La2Cu2AlInGa4 in Pmm2, +1.5% biaxial strain in the (100) plane, other dimensions held by vdW-DF-C09 -> density of states within about 0.2 eV of the Fermi level 0.296 states/eV per atom
NbTaGe in P4/nmm by LDA -> density of states within about 0.2 eV of the Fermi level 0.534 states/eV per atom
ScPt$_{5}$As in P4/mmm, tetragonal by SCAN+rVV10 -> density of states within about 0.2 eV of the Fermi level 0.193 states/eV per atom
Mn$_{6}$ZnGe in P-6m2, hexagonal by AM05 -> density of states within about 0.2 eV of the Fermi level 1.450 states/eV per atom, spin polarisation near the Fermi level 52.11 %, largest spin moment on one atom 1.125 μB
Hf6Bi2As in P-62m, on the lattice of Hf6Sb2As by r²SCAN+SOC -> density of states within about 0.2 eV of the Fermi level 0.650 states/eV per atom
Au$_{4}$Al$_{5}$ in P-1, triclinic by PBEsol -> density of states within about 0.2 eV of the Fermi level 0.260 states/eV per atom
TaNi$_{7}$ in Fm-3m, cubic by BLYP -> density of states within about 0.2 eV of the Fermi level 1.233 states/eV per atom, spin polarisation near the Fermi level -23.57 %, largest spin moment on one atom 0.295 μB
Cu$_{8}$Pb in I4/mmm, tetragonal, fixed Cu$_{8}$Ge cell by PBEsol -> density of states within about 0.2 eV of the Fermi level 0.283 states/eV per atom
TaTiMn$_{4}$B$_{2}$ in Amm2, orthorhombic, uniaxial ε_[100] = +2.4%, ε$_{⊥}$ = 0 by SOGGA -> density of states within about 0.2 eV of the Fermi level 0.870 states/eV per atom, spin polarisation near the Fermi level -15.86 %, largest spin moment on one atom 0.348 μB
Mn5In in Cmmm by r²SCAN+SOC (remark: doubtful) -> density of states within about 0.2 eV of the Fermi level 0.889 states/eV per atom, largest spin moment on one atom 3.556 μB, largest orbital moment on one atom, in size 0.011 μB
Zr$_{2}$InN in P6$_{3}$/mmc, hexagonal, +6.75% [0001]/[1-100] shear strain by r²SCAN -> density of states within about 0.2 eV of the Fermi level 0.407 states/eV per atom, energy relative to the unstrained cell 22.61 meV/atom, shear stress 5.949 GPa
V$_{2}$Cr$_{2}$Al$_{5}$ in Immm, orthorhombic, (001) plane strained biaxially by -1% by PBEsol -> density of states within about 0.2 eV of the Fermi level 0.750 states/eV per atom, spin polarisation near the Fermi level -1.60 %, largest spin moment on one atom 1.054 μB, energy relative to the unstrained cell 2.597 meV/atom, mean in-plane stress, positive in tension -2.905 GPa